Calculated properties

rhombohedral ZnRh$_4$Fe$_3$(0001) slab (No. 166), outermost layer Zn, subsurface Rh and, on the other side, outermost layer Rh, subsurface Fe and Rh by r2SCAN -> γ$_{avg}$ 2.32 J/m², half the trace of the mean surface stress tensor (tensile positive) 1.7 N/m
Li2AuGe (F-43m), (100) surface, ending in LiGe over LiAu and, on the other side, ending in LiAu over LiGe by r2SCAN -> γ$_{avg}$ 0.98 J/m², half the trace of the mean surface stress tensor (tensile positive) 0.6 N/m
Mg2VRh5B2 (P4/mbm), (110) surface, ending in B over MgRh2 and, on the other side, ending in 2 Rh over Mg2Rh2B2 by r2SCAN -> γ$_{avg}$ 2.29 J/m², half the trace of the mean surface stress tensor (tensile positive) 0.7 N/m
orthorhombic Rh$_6$Mg$_5$Y(010) slab (No. 65), outermost layer YMgRh$_2$, subsurface Mg$_2$Rh$_2$ and, on the other side, outermost layer Mg$_2$Rh$_2$, subsurface Mg$_2$Rh$_2$ by r2SCAN -> γ$_{avg}$ 1.62 J/m², half the trace of the mean surface stress tensor (tensile positive) 1.8 N/m
hP12-WB2 (P63/mmc), (10-10) surface, ending in 2 B over W2B3 and, on the other side, ending in W2B3 over W2B3 by r2SCAN -> γ$_{avg}$ 3.06 J/m², half the trace of the mean surface stress tensor (tensile positive) 1.9 N/m
cubic SnCuRhHf(100) slab (No. 216), outermost layer HfSn, subsurface RhCu and, on the other side, outermost layer RhCu, subsurface HfSn by r2SCAN -> γ$_{avg}$ 1.81 J/m², half the trace of the mean surface stress tensor (tensile positive) 2.8 N/m
tetragonal Cu$_2$LaGe$_2$(001) slab (No. 139), outermost layer La, subsurface Ge and, on the other side, outermost layer Ge, subsurface 2 Cu by r2SCAN -> γ$_{avg}$ 1.48 J/m², half the trace of the mean surface stress tensor (tensile positive) 0.0 N/m
CaRu2Al10 (Cmcm), (110) surface, ending in half a plane of Al over 2 Al by r2SCAN -> γ$_{avg}$ 1.58 J/m², half the trace of the mean surface stress tensor (tensile positive) 1.4 N/m
triclinic Zr$_5$CuS$_{10}$(01$\bar{1}$) slab (No. 1), outermost layer 5 S, subsurface 5 Zr, 5 S and Cu and, on the other side, outermost layer Cu, subsurface 5 S by r2SCAN -> γ$_{avg}$ 0.13 J/m², half the trace of the mean surface stress tensor (tensile positive) -0.1 N/m
NiSb3 (Im-3), (100) surface, ending in Sb over Ni and, on the other side, ending in Sb over Sb and Ni by r2SCAN -> γ$_{avg}$ 0.52 J/m², half the trace of the mean surface stress tensor (tensile positive) 0.9 N/m
pyrochlore lutetium stannate(331) slab, outermost layer O, subsurface O and Lu$_3$SnO$_4$ and, on the other side, outermost layer 2 O, subsurface O by r2SCAN -> γ$_{avg}$ 1.56 J/m², half the trace of the mean surface stress tensor (tensile positive) 2.4 N/m
monoclinic Ge$_5$SeS$_4$(40$\bar{1}$) slab (No. 12), outermost layer Ge (out of 5 Ge), subsurface SeS$_2$ (out of SeS$_4$), 4 Ge (out of 5 Ge) and SeS$_4$ and, on the other side, outermost layer Ge (out of 5 Ge), subsurface 2 S (out of SeS$_4$), 4 Ge (out of 5 Ge) and SeS$_4$ by r2SCAN -> γ$_{avg}$ 0.32 J/m², half the trace of the mean surface stress tensor (tensile positive) 0.6 N/m
orthorhombic Fe$_2$CuSr$_3$O$_8$(001) slab (No. 47), outermost layer FeO$_2$, subsurface Sr and, on the other side, outermost layer SrO, subsurface FeO$_2$ by r2SCAN -> γ$_{avg}$ 1.13 J/m², half the trace of the mean surface stress tensor (tensile positive) 2.8 N/m
orthorhombic Zn$_4$Ti$_3$Mg(011) slab (No. 47), outermost layer TiZn, subsurface TiZn and TiZn and, on the other side, outermost layer MgZn, subsurface TiZn by r2SCAN -> γ$_{avg}$ 1.72 J/m², half the trace of the mean surface stress tensor (tensile positive) 2.0 N/m
tetragonal TlPd$_5$As(100) slab (No. 123), outermost layer Pd$_3$As, subsurface Pd$_2$Tl and, on the other side, outermost layer Pd$_2$Tl, subsurface Pd$_3$As by r2SCAN -> γ$_{avg}$ 1.27 J/m², half the trace of the mean surface stress tensor (tensile positive) 1.4 N/m
CaAgP (P-62m), (11-21) surface, ending in AgP over Ca and, on the other side, ending in 2 P over 2 Ca by r2SCAN -> γ$_{avg}$ 0.90 J/m², half the trace of the mean surface stress tensor (tensile positive) 0.8 N/m
L12 Zn$_3$Mn(100) slab, outermost layer 2 Zn, subsurface MnZn and, on the other side, outermost layer MnZn, subsurface 2 Zn by r2SCAN -> γ$_{avg}$ 1.39 J/m², half the trace of the mean surface stress tensor (tensile positive) 0.6 N/m
monoclinic ZrHfO(010) slab (No. 14), outermost layer 2 O, subsurface HfZr and, on the other side, outermost layer HfZr, subsurface HfZr by r2SCAN -> γ$_{avg}$ 2.09 J/m², half the trace of the mean surface stress tensor (tensile positive) 0.8 N/m
cubic Fe$_{13}$Ge$_3$(100) slab (No. 221), outermost layer Fe$_2$Ge$_2$, subsurface 4 Fe and, on the other side, outermost layer 4 Fe, subsurface Fe$_3$Ge by r2SCAN -> γ$_{avg}$ 1.86 J/m², half the trace of the mean surface stress tensor (tensile positive) 2.0 N/m
orthorhombic Ru$_2$Ge$_3$(100) slab, outermost layer a half layer of Ge, subsurface Ge and 2 Ru and, on the other side, outermost layer a half layer of Ge, subsurface Ge and Ru by r2SCAN -> γ$_{avg}$ 1.97 J/m², half the trace of the mean surface stress tensor (tensile positive) 1.6 N/m
orthorhombic Cd$_2$Sr$_5$Sb$_5$F(001) slab (No. 63), outermost layer a half layer of Sb, subsurface Sr and, on the other side, outermost layer a half layer of Sb, subsurface Sr$_2$SbF by r2SCAN+rVV10 -> γ$_{avg}$ 0.92 J/m², half the trace of the mean surface stress tensor (tensile positive) 0.6 N/m
tetragonal PtPd$_2$Co(101) slab (No. 99), outermost layer Pd, subsurface Co and, on the other side, outermost layer Pd, subsurface Pt by r2SCAN -> γ$_{avg}$ 1.83 J/m², half the trace of the mean surface stress tensor (tensile positive) 1.5 N/m
orthorhombic GaIn$_2$Pt$_2$PdZr$_3$(102) slab (No. 38), outermost layer PdGa, subsurface Zr and, on the other side, outermost layer 2 Pt, subsurface 2 Zr by r2SCAN -> γ$_{avg}$ 1.45 J/m², half the trace of the mean surface stress tensor (tensile positive) 1.9 N/m
tetragonal Sn$_3$PtBa(001) slab (No. 107), outermost layer a half layer of Ba, subsurface Sn and, on the other side, outermost layer a half layer of Ba, subsurface Pt by r2SCAN -> γ$_{avg}$ 0.84 J/m², half the trace of the mean surface stress tensor (tensile positive) -0.1 N/m
La5N4F (Immm), (011) surface, ending in La over N and, on the other side, ending in F over La by r2SCAN -> γ$_{avg}$ 0.69 J/m², half the trace of the mean surface stress tensor (tensile positive) 1.5 N/m
hexagonal RuCo$_3$(0001) slab (No. 187), outermost layer Co, subsurface Co and Co and, on the other side, outermost layer Ru, subsurface Co by r2SCAN -> γ$_{avg}$ 2.23 J/m², half the trace of the mean surface stress tensor (tensile positive) 3.7 N/m
LuCu5 (F-43m), (100) surface, ending in half a plane of Cu over Cu and, on the other side, ending in half a plane of Cu over Lu by r2SCAN -> γ$_{avg}$ 1.65 J/m², half the trace of the mean surface stress tensor (tensile positive) 1.2 N/m
double perovskite ScSr$_2$SbO$_6$(001) slab (No. 14), outermost layer Sr$_2$O$_2$, subsurface 2 O and, on the other side, outermost layer 2 O, subsurface ScSb by r2SCAN -> γ$_{avg}$ 1.32 J/m², energy of occupied surface states above the valence band maximum 0.60 eV, offset of the empty surface band minimum below the bulk CBM 1.63 eV, half the trace of the mean surface stress tensor (tensile positive) 1.7 N/m
orthorhombic Bi$_2$BaSe$_4$(001) slab (No. 63), outermost layer Se, subsurface Bi and, on the other side, outermost layer BaSe, subsurface Se by r2SCAN+rVV10 -> γ$_{avg}$ 0.42 J/m², half the trace of the mean surface stress tensor (tensile positive) -0.3 N/m
tetragonal Zn$_4$ZrSc$_5$(001) slab (No. 123), outermost layer Sc, subsurface Zn, Sc, Zn and Sc and, on the other side, outermost layer Zn, subsurface Sc and Zr by r2SCAN -> γ$_{avg}$ 1.59 J/m², half the trace of the mean surface stress tensor (tensile positive) 1.2 N/m
cubic Be$_3$ZnSe$_4$(110) slab (No. 215), outermost layer Se, subsurface 2 Be and, on the other side, outermost layer ZnBeSe$_2$, subsurface Se by r2SCAN -> γ$_{avg}$ 0.49 J/m², offset of the empty surface band minimum below the bulk CBM 0.37 eV, half the trace of the mean surface stress tensor (tensile positive) 0.5 N/m
tetragonal Ni$_8$La$_{16}$O$_{33}$(001) slab (No. 82), outermost layer 4 O, subsurface 4 La, O and Ni$_4$O$_4$ and, on the other side, outermost layer 4 O, subsurface 4 La, O and Ni$_4$O$_7$ by r2SCAN -> γ$_{avg}$ 1.09 J/m², half the trace of the mean surface stress tensor (tensile positive) 2.4 N/m